## Ir(MeCp) adsorbed on Ir(111) precovered with 5.0 O per nm², 1.61 nm² cell
RPBE//rev-vdW-DF2 results
remark: the same calculation in rev-vdW-DF2 missed its lab check on clean surfaces; the clean surface's cell may differ in width
adsorption energy relative to that on the clean surface (positive = destabilized): 0.16 eV